Computed values

At the rev-vdW-DF2 level, *CH3CHC(O)CHCCHCHCH + *O → *CH3CHC(O)CHCCHCHC + *OH on Ru(0001) shows a C-H distance in the transition state (breaking bond) of 1.49 Å, a H-O distance in the transition state (forming bond) of 1.31 Å, a magnitude of the transition state's imaginary frequency (rigid slab) of 1618 cm-1, a net Bader charge on the adsorbate in the transition state of -1.98 e and a zero-point correction to the forward barrier of -0.14 eV. At the rev-vdW-DF2 level, *CHCHO + *O → *CHCO + *OH on Mo(111) shows a C-H distance in the transition state (breaking bond) of 1.46 Å, a H-O distance in the transition state (forming bond) of 1.35 Å, a magnitude of the transition state's imaginary frequency (rigid slab) of 1527 cm-1, a net Bader charge on the adsorbate in the transition state of -2.42 e and a zero-point correction to the forward barrier of -0.20 eV. According to rev-vdW-DF2, the elementary step N(CH3)2* + * → CH3NCH2* + H* on Rh(111) has a C-H distance in the transition state (breaking bond) of 1.47 Å, a magnitude of the transition state's imaginary frequency (rigid slab) of 790 cm-1, a net Bader charge on the adsorbate in the transition state of -0.17 e and a zero-point correction to the forward barrier of -0.12 eV. At the rev-vdW-DF2 level, Ir(211): cyclo[CH(O)CHCH2CH2CHCH]* → cyclo[CH(O)CHCH2CHCHCH]* + H* shows a C-H distance in the transition state (breaking bond) of 1.40 Å, a magnitude of the transition state's imaginary frequency (rigid slab) of 633 cm-1, a net Bader charge on the adsorbate in the transition state of -0.50 e and a zero-point correction to the forward barrier of -0.15 eV.